DFT results

Formula, System, Theory, Smallest distance between an silver atom and any copper atom [Å], Bader charge on the silver solute [e], "Δδ_n (normal expansion, relative to clean GB) [Å]"
Ag at the Σ17 (410)[001] symmetric tilt grain boundary in fcc Cu, "dopant on Cu site, 1.26 dopant atoms/nm²", DFT-r2SCAN, 2.65, -0.02, 0.04